{"compound": "pristine TiN(100)", "system": "reaction Mo(PhEt)2 → Mo(PhEt)* + PhEt* (Mo(PhEt)2 = bis(ethylbenzene)molybdenum) at a full inhibitor layer of butanal (bound by butanal → C4H7O* + ½ H2; 5.6 per nm²), less one molecule per cell,, 1.78 nm² of surface per supercell", "method": "r²SCAN+rVV10", "remark": "not checked against measurements; from a constrained structure, not a true saddle", "saddle-point energy relative to the isolated reactants [eV]": 7.54, "activation energy from the adsorbed state [eV]": 8.46, "ΔE_TS, inhibited minus uninhibited surface, each at its best site [eV]": 7.56}
{"compound": "non-crystalline Ta2O5 with 4.7 surface OH groups per square nanometer", "system": "reaction Ru(tmm)(CO)3 → Ru(tmm)(CO)2* + CO (Ru(tmm)(CO)3 = tricarbonyl(trimethylenemethane)ruthenium) at a full inhibitor layer of bis(dimethylamino)dimethylsilane (bound by SiMe2(NMe2)2 + H* → SiC4H12N* + C2H7N; 3.1 per nm²), less one molecule per cell,, 1.27 nm² of surface per supercell", "method": "rev-vdW-DF2//r²SCAN+rVV10", "remark": "not checked against measurements; one patch of a glass that a learned potential made; other bonds change too; the slab has a lower form", "saddle-point energy relative to the isolated reactants [eV]": 1.46, "activation energy from the adsorbed state [eV]": 1.87, "ΔE_TS, inhibited minus uninhibited surface, each at its best site [eV]": 0.57, "final-state energy with products adsorbed, relative to reactants at infinite separation [eV]": 1.16, "E(separated products) − E(separated reactants) [eV]": 1.26}